Calculated properties

Compound & Symmetry & Case & Theory & Remark & Result \\
\hline
wadsleyite-type zinc silicate & - & under biaxial strain of -3.6% in the (100) plane, other dimensions fixed & r²SCAN & - & strain energy E$_{s}$ 38.53 meV atom⁻¹; average of the two in-plane principal stresses (tension taken as positive) -18.64 GPa \\
MgSn5S6 & C2/m & - & r²SCAN & - & electron band mass 0.19 m_e \\
BAl6P2As5 & Imm2 & - & PET-OMAD-S (machine-learned potential) & - & Voigt–Reuss–Hill shear modulus 41.42 GPa; modulus of elasticity (Hill average) 105.6 GPa; Poisson's ratio ν$_{H}$ in the Hill approximation 0.274; hardness (Vickers, empirical estimate) 6.254 GPa; polycrystalline longitudinal elastic wave velocity v$_{l}$ 6.179 km s⁻¹; polycrystalline transverse sound velocity 3.446 km s⁻¹ \\
tetragonal In$_{2}$Au$_{4}$SbAs & I4/mmm, No. 139 & - & PET-OMat-S (machine-learned potential) & - & incompressibility 68 GPa \\
tetragonal HgZn$_{3}$Se$_{4}$ & I$\bar{4}$2m, No. 121 & - & PBEsol & - & lowest ω$_{opt}$(Γ) (< 0 if imaginary) 41.55 cm-1 \\
cubic Rb$_{3}$ReH$_{6}$ & Fm$\bar{3}$m, No. 225 & - & PET-OMat-S (machine-learned potential) & - & Voigt–Reuss–Hill shear modulus 10.98 GPa; modulus of elasticity (Hill average) 28.49 GPa; elastic constant C$_{11}$ 44.75 GPa; elastic constant C$_{12}$ 12.72 GPa; elastic constant C$_{44}$ 8.49 GPa; Poisson's ratio ν$_{H}$ in the Hill approximation 0.297 \\
trigonal Mo$_{2}$CrRuN$_{4}$ & P$\bar{3}$m1, No. 164 & ordered P$\bar{3}$m1 structure with 9% unlike-atom pairs & PET-OMat-S (machine-learned potential) & - & formation energy from the elements -0.17 eV atom⁻¹ \\
β-Ge3N4 & P63/m & +1.2% shear strain between [1-100] and [11-20] & HSE06 & doubtful: two programs disagree under PBEsol & harmonic average of the effective mass of holes over crystal directions 6.339 m_e \\
monoclinic Rb$_{2}$LiI$_{3}$Br$_{6}$ & C2/m, No. 12 & - & PBEsol & - & formation energy from the elements -1.01 eV atom⁻¹ \\
monoclinic SbS$_{2}$ & C2/m, No. 12 & - & r2SCAN+D3(BJ) & - & volume 25.0 Å³ per atom \\
orthorhombic Hf$_{2}$TiCrN$_{4}$ & Pmm2, No. 25 & (100) in-plane biaxial strain of +1.6% & HSE06 & - & computed band gap 0.00 eV \\
C6H9AlF3NO & P21/c & - & optPBE-vdW & doubtful & harmonic average of the effective mass of holes over crystal directions 4.152 m_e \\